Computed values

We ran r²SCAN+rVV10 on wurtzite AlN with 8.33% Sc on the cation sublattice ((0001) film, equibiaxial strain +1%, one SQS realization, cell contents Al₄₄Sc₄N₄₈) and found that its mass density ρ is 3.269 g/cc, its ω_eff,⊥ of the polar phonons (⊥ c) is 646 cm-1 and its effective polar phonon frequency parallel to c is 572 cm-1.
We ran r²SCAN on amorphous Pd80Si20 (remark: not checked against measurements; a learned potential made the glass) and found that its density is 10.20 g/cm³ and its rough bulk modulus is 170 GPa.
When P21/c-HfO₂ (coherent with the (001) plane of the polar phase at +1% biaxial strain, in its own most stable orientation) is calculated with r²SCAN+rVV10, the mass density ρ is 10.159 g/cc and the effective IR-active phonon frequency is 337 cm-1.
When monoclinic P21/c Hf₀.₅Zr₀.₅O₂ with 12.5% of the cation sites substituted by P and 3.12% left vacant for charge compensation (relaxed lattice parameters and positions (zero stress), one Zr₁₄Hf₁₃P₄O₆₄ SQS, no configurational averaging) is calculated with r²SCAN+rVV10, the mass density ρ is 7.177 g/cc and the effective IR-active phonon frequency is 331 cm-1.
When t-phase ZrO₂ (P42/nmc) with 12.5% Gd (cation-site basis) and 3.12% compensating O vacancies (O-site basis) (0% biaxial strain relative to the polar phase's (001) plane, lowest-energy orientation for this phase, one Zr₂₈Gd₄O₆₂ SQS cell) is calculated with r²SCAN+rVV10 (remark: the tetragonal cell is distorted, and is tetragonal only on average), the mass density ρ is 6.243 g/cc and the effective IR-active phonon frequency is 228 cm-1.
When platinum atoms randomly occupying aluminum lattice sites in PtAl [P2₁3] (6.2 defects per 100 lattice sites, i.e. 12% of the Al sublattice) is calculated with GGA-PBEsol, the ρ_calc is 13.8 g/cc and the volume dilatation referred to a perfect lattice of as many sites (uncertain by no less than 0.5 percentage points) is 1.4 %.
We ran rev-vdW-DF2 on solid C9H27B3N6 (SMILES CN(C)B1N(C)B(N(C)C)N(C)B(N(C)C)N1C) (molecular solid, P1̄, 2 f.u. per primitive cell) and found that its ρ_calc is 1.157 g/cc.
When RuAl (amorphous) (liquid-quenched) is calculated with GGA-PBEsol (remark: one sample is partly crystalline; a learned potential made the glass), the dens. is 7.57 g/cc and the volume change from the Pm-3m crystal with as many atoms (uncertain by 0.5 points or more) is 6.5 %.
When aluminum atoms randomly occupying tantalum lattice sites in TaN [Fm3̄m] (12.0 defects per 100 lattice sites, i.e. 24% of the Ta sublattice) is calculated with GGA-PBEsol (remark: the perfect host distorts too), the ρ_calc is 13.1 g/cc and the volume dilatation referred to a perfect lattice of as many sites (uncertain by no less than 0.5 percentage points) is -4.2 %.
When tantalum atoms randomly occupying silicon lattice sites in TaSi₂ [P6₂22] (3.2 defects per 100 lattice sites, i.e. 5% of the Si sublattice) is calculated with GGA-PBEsol, the ρ_calc is 9.58 g/cc and the volume dilatation referred to a perfect lattice of as many sites (uncertain by no less than 0.5 percentage points) is 1.5 %.
We ran r²SCAN+rVV10 on wurtzite Al₀.₇₅Sc₀.₂₅N with carbon and oxygen impurities occupying 4.17% and 4.17% of the anion sublattice, respectively (relaxed lattice parameters and positions (zero stress), one Al₃₆Sc₁₂C₂N₄₄O₂ SQS, no configurational averaging) and found that its mass density ρ is 3.364 g/cc, its ω_eff,⊥ of the polar phonons (⊥ c) is 625 cm-1 and its effective polar phonon frequency parallel to c is 467 cm-1.
When monoclinic Hf₀.₅Zr₀.₅O₂, space group P21/c, doped with gadolinium (6.25% of cation sites) and containing 1.56% compensating oxygen vacancies (-2% biaxial strain relative to the polar phase's (001) plane, lowest-energy orientation for this phase, one Hf₁₅Zr₁₅Gd₂O₆₃ SQS cell) is calculated with r²SCAN+rVV10, the mass density ρ is 8.151 g/cc and the effective IR-active phonon frequency is 360 cm-1.
We ran r²SCAN+rVV10 on the polar Pca2₁ phase of ZrO₂ with 6.25 cat.% Ga and compensating vacancies on 1.56% of O sites ((111) film, equibiaxial strain +3%, one SQS realization, cell contents Zr₃₀Ga₂O₆₃) (remark: the polar phase is strongly distorted) and found that its mass density ρ is 5.815 g/cc and its effective IR-active phonon frequency is 275 cm-1.
When silicon atoms randomly occupying copper lattice sites in Cu [Fm3̄m] (5.8 defects per 100 lattice sites) is calculated with GGA-PBEsol, the ρ_calc is 8.99 g/cc and the volume dilatation referred to a perfect lattice of as many sites (uncertain by no less than 0.5 percentage points) is 0.8 %.
When Si-doped, O-deficient polar orthorhombic Pca2_1 ZrO₂ with Si on 6.25% of cation sites and uncompensated vacancies on 1.56% of O sites (relaxed lattice parameters and positions (zero stress), one Zr₃₀Si₂O₆₃ SQS, no configurational averaging) is calculated with r²SCAN+rVV10, the mass density ρ is 5.861 g/cc and the effective IR-active phonon frequency is 305 cm-1.
We ran GGA-PBEsol on randomly distributed N interstitials in Al₃Sc [Pm3̄m] (12.0 defects per 100 lattice sites) and found that its ρ_calc is 3.16 g/cc and its volume dilatation referred to a perfect lattice of as many sites (uncertain by no less than 0.5 percentage points) is 3.0 %.
We ran r²SCAN+rVV10 on Ti-doped monoclinic HfO₂ (P21/c) with 3.12% of cation sites substituted (relaxed lattice parameters and positions (zero stress), one Hf₃₁TiO₆₄ SQS, no configurational averaging) and found that its mass density ρ is 10.052 g/cc and its effective IR-active phonon frequency is 343 cm-1.
When monoclinic HfO₂, space group P21/c, doped with lead (6.25% of cation sites) and containing 3.12% compensating oxygen vacancies (relaxed lattice parameters and positions (zero stress), one Hf₃₀Pb₂O₆₂ SQS, no configurational averaging) is calculated with r²SCAN+rVV10, the mass density ρ is 10.146 g/cc and the effective IR-active phonon frequency is 331 cm-1.
We ran r²SCAN+rVV10 on polar orthorhombic (Pca21) HfO₂ with Ce on 6.25% of the cation sites ((001) film, equibiaxial strain -3%, one SQS realization, cell contents Hf₃₀Ce₂O₆₄) and found that its mass density ρ is 10.698 g/cc and its effective IR-active phonon frequency is 328 cm-1.
When wurtzite ZnO with 4.17% Na on the cation sublattice compensated by V_O on 2.08% of O sites (relaxed lattice parameters and positions (zero stress), one Zn₄₆Na₂O₄₇ SQS, no configurational averaging) is calculated with r²SCAN+rVV10, the mass density ρ is 5.546 g/cc, the ω_eff,⊥ of the polar phonons (⊥ c) is 402 cm-1 and the effective polar phonon frequency parallel to c is 371 cm-1.
When aluminum- and titanium-doped Pca2_1 Hf₀.₅Zr₀.₅O₂ with the two dopants on 12.5% and 6.25% of the cation sites respectively and 3.12% of the O sites vacant for charge compensation (relaxed lattice parameters and positions (zero stress), one Hf₁₃Zr₁₃Al₄Ti₂O₆₂ SQS, no configurational averaging) is calculated with r²SCAN+rVV10 (remark: a more distorted form of the stress-free polar phase is lower), the mass density ρ is 7.399 g/cc and the effective IR-active phonon frequency is 303 cm-1.
When layer-doped Pca21 HfO₂ (Sr cation fraction 6.25%, adjacent cation planes parallel to the ab plane filled in succession, charge compensated by vacancies on 3.12% of the O sublattice) (Hf₃₀Sr₂O₆₂ supercell, cell shape and volume relaxed to zero stress) is calculated with r²SCAN+rVV10, the mass density ρ is 10.067 g/cc and the effective IR-active phonon frequency is 291 cm-1.
We ran r²SCAN+rVV10 on t-phase HfO₂ (P42/nmc) with 6.25% Gd (cation-site basis) and 1.56% compensating O vacancies (O-site basis) (+1% biaxial strain relative to the polar phase's (111) plane, lowest-energy orientation for this phase, one Hf₃₀Gd₂O₆₃ SQS cell) (remark: the tetragonal cell is distorted, and is tetragonal only on average) and found that its mass density ρ is 10.339 g/cc and its effective IR-active phonon frequency is 236 cm-1.
We ran r²SCAN+rVV10 on tetragonal (P42/nmc) HfO2 with Ca on 3.12% of the cation sites and compensating vacancies on 1.56% of the O sites (clamped to the polar phase's (111) plane at +3% biaxial strain, in its own lowest orientation, one quasi-random Hf31CaO63 cell) (remark: the tetragonal cell is distorted, and is tetragonal only on average) and found that its mass density ρ is 10.086 g/cc and its effective IR-active phonon frequency is 269 cm-1.
We ran rev-vdW-DF2 on solid Zr(C8H14NO2)2(OiPr)2 (C8H14NO2 has SMILES CCN(CC)C(=O)C=C(C)[O-]) (molecular crystal, space group P21/c, 4 formula units per primitive cell) and found that its ρ_calc is 1.334 g/cc and its unit-cell length along the unique axis is 15.772 Å.
We ran rev-vdW-DF2 on solid B3N3H12 (SMILES [BH2-]1[NH2+][BH2-][NH2+][BH2-][NH2+]1) (molecular crystal, space group Pbcm, 4 formula units per primitive cell) and found that its ρ_calc is 1.002 g/cc, its lattice constant along the shortest cell axis is 4.341 Å, its intermediate lattice parameter is 11.004 Å, its max(a, b, c) is 12.010 Å and its frequency of the lowest optical mode at the Γ point is 22 cm-1.
When wurtzite GaN with La on 33.3% of the cation sites ((0001) film at -3% biaxial strain, one quasi-random Ga32La16N48 cell) is calculated with r²SCAN+rVV10, the mass density ρ is 6.443 g/cc, the ω_eff,⊥ of the polar phonons (⊥ c) is 373 cm-1 and the effective polar phonon frequency parallel to c is 349 cm-1.
When polar orthorhombic (Pca21) ZrO2 with Er on 6.25% of the cation sites and compensating vacancies on 1.56% of the O sites (stress-free, one quasi-random Zr30Er2O63 cell) is calculated with r²SCAN+rVV10, the mass density ρ is 6.185 g/cc and the effective IR-active phonon frequency is 299 cm-1.
We ran r²SCAN+rVV10 on t-phase Hf₀.₇₅Zr₀.₂₅O₂ (P42/nmc) with 6.25% Sr (cation-site basis) and 3.12% compensating O vacancies (O-site basis) (relaxed lattice parameters and positions (zero stress), one Hf₂₃Zr₇Sr₂O₆₂ SQS, no configurational averaging) (remark: the tetragonal cell is distorted, and is tetragonal only on average) and found that its mass density ρ is 9.117 g/cc and its effective IR-active phonon frequency is 256 cm-1.
When solid ZrBr4 (molecular crystal, space group Pa-3, 8 formula units per primitive cell, hypothetical packing copied from the Ti analogue) is calculated with rev-vdW-DF2 (remark: the real compound may be bridged, and far less volatile), the ρ_calc is 3.656 g/cc, the lattice constant is 11.428 Å and the frequency of the lowest optical mode at the Γ point is 24 cm-1.
When monoclinic ZrO₂, space group P21/c, doped with beryllium (3.12% of cation sites) and containing 1.56% compensating oxygen vacancies (+2% biaxial strain relative to the polar phase's (001) plane, lowest-energy orientation for this phase, one Zr₃₁BeO₆₃ SQS cell) is calculated with r²SCAN+rVV10, the mass density ρ is 5.661 g/cc and the effective IR-active phonon frequency is 349 cm-1.
When GeSe₂ (amorphous) is calculated with r²SCAN+rVV10 (remark: a learned potential made the glass), the material density is 4.15 g/cc.